DFT results

Q: What does r²SCAN+rVV10 give for Rb₂Cu₂PaTe₄ [C2/m, No. 12]?
A: The volume is 31.5 Å3/atom.

Q: What does r2SCAN give for Hf₄Pd₂In₅ [P2/m, No. 10]?
A: The volume is 20.9 Å3/atom.